compound	system	theory	remark	result
molecular H2 interstitial defect in amorphous InZnO (In/Zn = 1/3)	mean over sites beside voids	HSE06 (relaxed in HSE06) + transition-state theory with r2SCAN prefactors	a learned potential made the glass; not checked against measurements	log10(Γ/s⁻¹) of the minimum-barrier H2 → H(metal) + hydroxyl transition, q = 0, T = 100 °C 8.1; log10(Γ/s⁻¹) of the minimum-barrier H2 → H(metal) + hydroxyl transition, q = 0, T = 250 °C 9.3; log10(Γ/s⁻¹) of the minimum-barrier H2 → H(metal) + hydroxyl transition, q = 0, T = 400 °C 9.9
MoO2(CH3)F(ads) → MoO2F(ads) + CH3(ads) on Mo(110)	-	harmonic transition-state theory on RPBE//rev-vdW-DF2	-	base-10 logarithm of the forward reaction rate constant in s⁻¹ at 200 °C 11.0; base-10 logarithm of the forward reaction rate constant in s⁻¹ at 300 °C 11.4; base-10 logarithm of the forward reaction rate constant in s⁻¹ at 400 °C 11.7; base-10 logarithm of the per-site reverse rate constant in s⁻¹ at 300 °C and unit coverages 5.1